- InS2Tl [#23]: r²SCAN (remark: doubtful) electron effective mass 0.38 m0
- Al2GaIn3N6 [#157]: r²SCAN electron effective mass 0.15 m0
- Al3In3N8Y2 [#35]: LDA electron effective mass 0.23 m0
- AlInO3 [#161]: GGA-PBE electron effective mass 0.30 m0
- Ba2ScSe5Y [#36]: r²SCAN electron effective mass 0.50 m0
- CdMg3O6Zn2 [#1]: LDA electron effective mass 0.26 m0
- MoS2Se2W [#8], two-dimensional (2D) nanosheet, 2 layers thick: GLLB-SC (remark: doubtful) electron effective mass 1.26 m0
- LiNaNbO6Ta [#5]: GGA-PBE (remark: doubtful) electron effective mass 3.25 m0
- ZnSc2S4 [Fd-3m]: mBJ electron effective mass 0.42 m0
- B3NP2 [#36]: r²SCAN electron effective mass 0.36 m0
- Cl8HfZr [#3]: GGA-PBEsol (remark: doubtful) electron effective mass 5.36 m0
- BaO6SnSrTi [#82]: GGA-PBEsol (remark: doubtful) electron effective mass 0.58 m0
- AlGaO6Sc2 [#146]: GGA-PBEsol electron effective mass 0.70 m0
- Cl6Cs2PbSn [#225]: GGA-PBEsol electron effective mass 0.20 m0
- O7ScSi2Y [#5]: GGA-PBE electron effective mass 2.06 m0
- Cs2Te3 [#36]: revPBE electron effective mass 0.48 m0